| crystal | symmetry | theory | result |
|---|---|---|---|
| orthorhombic CdNpO$_{4}$ | Cmmm, no. 65 | r²SCAN+U | mean atomic volume 14.1 Å³/atom |
| tetragonal Ca$_{2}$Ir$_{3}$PtGe$_{4}$ | P$\bar{4}$m2, no. 115 | DFT (r2SCAN) | average Bader volume of Ca 13.1 Å³; average Bader volume of Ir 23.8 Å³; average Bader volume of Pt 21.9 Å³; average Bader volume of Ge 15.3 Å³ |
| NbPt8Zn2 | C2/m | DFT (r2SCAN) | L* value 82; CIE a* 0.00; CIELAB b* (+ yellow, − blue) -1; CIELAB chroma 1 |
| monoclinic Li$_{2}$PbZnO$_{4}$ | P2/m, no. 10 | r²SCAN with spin–orbit coupling | r2SCAN E$_{g}$ w/ SOC 1.55 eV |